Simulation summary

## ScZrP2 (R-3m), -2.4% axial strain in the [0001] direction
r2SCAN meta-GGA results
calculated bandgap energy: 0.0 eV

## AgAsF4 (Pmn2_1)
HSE06@PBE results
calculated bandgap energy: 4.1 eV

## Ta12RhAuSb2 (Pmm2)
MS-B86bl results
calculated bandgap energy: 0.0 eV

## Nb2MoRu4Ag (P4/mmm), (001) biaxial strain, ε = -3%
rSCAN results
calculated bandgap energy: 0.0 eV

## Au7Pb (Fm-3m)
DFT (PBEsol) results
calculated bandgap energy: 0.0 eV

## MgCdHg2Se4 (P4mm), cell parameters taken from MgCdHg2S4
r2SCAN meta-GGA results
calculated bandgap energy: 0.0 eV

## 4Hc-TaSe2 (P63mc)
sX-LDA results
calculated bandgap energy: 0.0 eV
experimental value: TaSe2 (2H, P63/mmc): band gap 0 eV (a metal, no gap)

## Li2ZnSiSe2Te2 (C2)
HSE06 hybrid DFT results
calculated bandgap energy: 2.3 eV

## HfZrS2Te2, sheet, +1% in-plane uniaxial strain perpendicular to the shortest lattice vector
r2SCAN meta-GGA results
calculated bandgap energy: 0.0 eV

## Cs2AuAs (Cmcm)
evGW0@r²SCAN results
calculated bandgap energy: 1.6 eV

## Sn2BiSbSe5 (Cmc2_1)
HSE06 hybrid DFT results
remark: doubtful: the gap is so narrow that the bands may be crossed or inverted
calculated bandgap energy: 0.1 eV

## tungsten(VI) oxide (P4/nmm), under +1.5% shear between [001] and [100]
N12-SX results
calculated bandgap energy: 2.0 eV
experimental value: WO3 (P21/c): band gap 2.7 eV (n-type)

## CsKNaYCl6 (F-43m)
HSE06 hybrid DFT results
calculated bandgap energy: 6.4 eV

## InB2P2Sb (P3m1)
WC results
calculated bandgap energy: 0.0 eV

## BaLaMnO4 (I4mm)
HSE06 hybrid DFT results
calculated bandgap energy: 0.0 eV

## Rb2K2AgAuP2 (Pm)
revM11 results
calculated bandgap energy: 5.7 eV

## Bi2WO6 (C2/m), -4.5% uniaxial strain along [010], other dimensions held
r2SCAN meta-GGA results
calculated bandgap energy: 2.3 eV

## LiAgGaBO4 (I-4)
HSE06 hybrid DFT results
calculated bandgap energy: 3.0 eV

## CsRbPb2Br6 (P4/mmm)
revTPSS results
calculated bandgap energy: 1.8 eV

## TiAl2 (P6422)
mBEEF results
calculated bandgap energy: 0.0 eV

## Pb2MgCdSn2Se6 (C2), -1.5% biaxial strain in the (010) plane, other dimensions held
Hartree-Fock results
calculated bandgap energy: 4.8 eV

## wolframite indium tantalate
HSE06@PBE results
calculated bandgap energy: 5.4 eV

## HfTiV2Si4 (Pmmm)
DFT (PBEsol) results
calculated bandgap energy: 0.0 eV

## ZrPtS4 (P2/m), -0.5% axial strain in the [001] direction
HSE06+D3 results
calculated bandgap energy: 1.4 eV

## HfCr4In3 (P4/mmm)
HSE06 hybrid DFT results
remark: doubtful: it relaxed to a cell whose proportions differ from the given one's by over 8%
calculated bandgap energy: 0.0 eV

## Nb5Te4 (I4/m), (001) biaxial strain, ε = +1%
r²SCAN+rVV10 results
calculated bandgap energy: 0.0 eV

## Mg3SnSi2O8 (C2/m)
HSE06 hybrid DFT results
calculated bandgap energy: 3.2 eV

## AlBiS (Cmc2_1)
DFT-LDA results
calculated bandgap energy: 0.0 eV

## Au4Ag4Sn (I4/mmm)
OFR2 results
calculated bandgap energy: 0.0 eV

## ordered Mg0.25Zn0.75Se (C2/m)
WC results
calculated bandgap energy: 0.4 eV

## wurtzite AlAs (P63mc), +2% uniaxial strain along [0001], other dimensions held
DFT (PBEsol) results
calculated bandgap energy: 1.5 eV
experimental value: unstrained AlAs (cubic, F-43m): band gap 2.16 eV (indirect)

## Y3Pd2In3 (P-62m), (0001) biaxial strain, ε = -2.4%
rMS-RPBEl results
calculated bandgap energy: 0.0 eV